{"compound": "heavily doped InGaZnO₄ (R3m) in which 1.4×10²¹ rhenium atoms per cm³ replace 11.1% of the zinc atoms", "system": "crystal with separate Ga and Zn layers, periodic neutral impurities, cell held at the host r2SCAN lattice, point group 1 at the dopant, SOC neglected", "method": "LAK on r2SCAN geometries", "remark": "not checked against measurements; another form is close in energy, and other methods may prefer it", "theoretical mean E − E_VBM of the lowest majority-spin Re d level in the gap [eV]": 0.92, "theoretical bottom of the lowest majority-spin Re d level in the gap (above the valence band edge) [eV]": 0.91, "theoretical maximum energy of the lowest majority-spin Re d band in the gap relative to the valence band maximum [eV]": 0.94, "filling of the lowest in-gap Re d level (majority spin) [%]": 100, "share on Re of the lowest majority-spin Re d level in the gap [%]": 69}